DFT results

formula	space group	case	method	remark	result
InGaZnO4 (amorphous, 6.9 surface OH per nm²)	-	Si atom (bonded to 4 Cl, and to 2 O of the surface) of intact adsorbed SiCl4, coverage 0.86 per nm²	r2SCAN on r2SCAN+rVV10 geometries	one small patch, and a learned potential made the glass; the surface is metastable, as it has a lower form; at best metastable, as a reacted form is lower	Bader charge on Si in the ground state 2.97 e; QTAIM charge of Si in the presence of the core hole, including the hole's charge 2.40 e; change in adsorbate Bader electron population from the ground state to the core-hole state (overestimates electron transfer) 0.41
polar orthorhombic (Pca21) ZrO2 with Sr on 3.12% of the cation sites and compensating vacancies on 1.56% of the O sites	-	(001) film at -3% biaxial strain, one quasi-random Zr31SrO63 cell, single domain, axis 1 the long one and 3 along the polarization as counted from fluorite	r2SCAN+rVV10	functionals disagree widely	e33^clamped-ion 0.65 C m⁻²; internal-strain term of e33 -1.40 C m⁻²
amorphous indium-zinc oxide (1:3 In:Zn)	-	O atom (bonded to 1 In and 4 Zn; 3.98 Å from the defect) at an O vacancy holding one H (charge +1; as H on metal; the missing O was bonded to 1 In and 3 Zn; nearest metals Zn at 1.9 Å, Zn at 2.0 Å, In at 2.3 Å, Zn at 2.4 Å and Zn at 3.1 Å)	LAK on r2SCAN geometries	such values missed their lab check; a learned potential made the glass; the sign means little, as η is near 1	¹⁷O C_Q 1.51 MHz
bcc W(110) / 7 atomic planes of N-terminated rock-salt TiN(111) / bcc Mo(110) junction	-	listed from the bottom up, matched at 10:9:10 surface cells, strained by up to 1.1%, close-packed rows parallel	r2SCAN	an idealized interface	interfacial interlayer distance at the upper TiN/Mo interface 1.24 angstrom; shortest N–Mo interatomic distance at the upper Mo/TiN interface 2.07 angstrom; shortest Ti–Mo interatomic distance at the upper Mo/TiN interface 2.87 angstrom
amorphous In-Ga-Zn-O (In:Ga:Zn = 1:1:4)	-	Zn atom (bonded to 4 O at 1.94 to 2.09 Å) (the higher in coupling of 2 such), defect-free, quenched sample 3	r2SCAN with semicore states	such values missed their lab check; a learned potential made the glass	electric quadrupole interaction constant C_Q(⁶⁷Zn) 22.6 MHz
fluorinated rutile SnO2(110) surface with 4.7 terminal and 4.7 bridging F atoms per nm², in which 2.3 O atoms per nm² are then each replaced by 2 F	-	reaction O(surface) + F2(g) → 2 F(surface) + 1/2 O2(g), 1.29 nm² cell	rev-vdW-DF2//r2SCAN+rVV10	not checked against measurements; a rebuilt layer, which a real surface needn't reach; sensitive to the slab's thickness	cumulative average reaction energy up to this coverage, starting from zero -3.14 eV
Cu atom dissolved interstitially in amorphous MgSiO3	-	charge 0, mean over cells	PBEsol on r2SCAN geometries	not checked against measurements; a learned potential made the glass	diffusion barrier for 10 Å of travel starting at the global-minimum site 1.29 eV
Mg/Ta-substituted SrTiO3 in the perovskite structure (1 Ti-site Mg and 2 Ti-site Ta per 4 f.u.)	-	lowest arrangement found, stress-free, space group P-1	LDA	not checked against measurements	calculated electronic band gap 1.8 eV
NiAl intermetallic	Pm-3m, #221	isolated [100] nanowire with a diameter of 1.71 nm, made, 56 atoms per repeat, as Al28Ni28, 300 K, current along the wire	RPBE on rescaled r2SCAN geometries	not checked against measurements	ballistic conductance at E − EF = -0.2 eV 23.4 G₀; ballistic conductance at E − EF = -0.1 eV 23.7 G₀; ballistic conductance at E − EF = +0.1 eV 23.0 G₀; ballistic conductance at E − EF = +0.2 eV 23.6 G₀
Si(100)-2×1 with the dangling bond of every dimer atom saturated by one Cl	-	etch step (*Si)2(*SiCl)Si• + CCl4(g) → (*Si)2(*SiCl)SiCl + CCl3(g) (the dangling bond taking Cl from CCl4), 1.18 nm² cell	RPBE//r2SCAN+rVV10	not checked against measurements	ΔE (separated reactants → separated products) -1.14 eV; reaction energy before product desorption (relative to isolated reactants) -1.03 eV; desorption energy of the gas-phase product -0.11 eV
a-HfO2 with an OH site density of 6.7 sites/nm²	-	reaction OH* + PhPO3H2 → C6H6O3P* + H2O (with further changes of bonds; PhPO3H2 = phenylphosphonic acid), 1.19 nm² cell, gas at 10 Pa	transition-state theory on HSE06-D3(BJ)//r2SCAN+rVV10	r2SCAN+rVV10 missed its lab check on sticking probabilities; one patch of a glass that a learned potential made; other bonds change too; with estimated vibrations	common logarithm of the net per-site reaction rate in s⁻¹ at 150 °C, competition from other reactions ignored 4.3; common logarithm of the net per-site reaction rate in s⁻¹ at 250 °C, competition from other reactions ignored 4.3; common logarithm of the net per-site reaction rate in s⁻¹ at 350 °C, competition from other reactions ignored 4.2; common logarithm of the net per-site reaction rate in s⁻¹ at 450 °C, competition from other reactions ignored 4.2
Ru(PF2)(PF3)(ads) → Ru(PF3)(ads) + PF2(ads) on Ru(0001)	-	-	harmonic transition-state theory on optB88-vdW//rev-vdW-DF2	the same calculation in rev-vdW-DF2 missed its lab check on barriers	200 °C forward rate constant, log10(k/s⁻¹) 5.1; 300 °C forward rate constant, log10(k/s⁻¹) 6.5; 400 °C forward rate constant, log10(k/s⁻¹) 7.5
bare RuAl(110)	-	Cl atom (in Cl2Sn; bonded to Sn, and to Ru of the surface) of reacted SnCl4 (split into Cl2Sn (on Ru) and 2 × Cl (on Al and Ru)), coverage 1.00 per nm²	r2SCAN+rVV10	other products may be lower	bond length d(Cl-Sn) 2.52 angstrom; adsorbate–surface Cl–Ru bond length 2.48 angstrom; z coordinate relative to the highest non-hydrogen atom of the slab without adsorbate 2.6 angstrom
the second transition state in the aqueous cleavage of the Si-N bond of Si(SiH3)(NH2)2-NHSiH3 (a cluster model of silicon-rich nitride) by OH⁻	-	3 further explicit waters, etchant at 1 mol/L, associative path; at this point: Si-N breaks and H transfer	ωB97M-V/SMD//B3LYP-D4	-	Si(central)–N(leaving) Wiberg index 0.44; IAO net charge q(Si) of the central atom 1.40 e; intrinsic atomic orbital (IAO) charge of the departing nitrogen -1.05 e
AlCl3 adsorbed on bare TiN(111), ending in Ti	-	coverage 1.08 per nm², intact	r2SCAN+rVV10	the slab's magnetism is unchecked; the slab's magnetism is probably much exaggerated; at best metastable, as a reacted form is lower in r2SCAN+rVV10	q_ads (Bader, net) -1.27 e; Φ(with adsorbate) − Φ(without adsorbate) -0.24 eV; adsorbate spin magnetic moment from Hirshfeld partitioning (absolute value) 0.43 Bohr magnetons
Co-substituted polar orthorhombic ZrO2 with Co on 9.38% of cation sites and 4.69% of the O sites vacant to compensate it	-	stress-free, one quasi-random Zr29Co3O61 cell	r2SCAN	not checked against measurements	bulk modulus K (VRH) 195 GPa; Hill average of the shear modulus, μH 83 GPa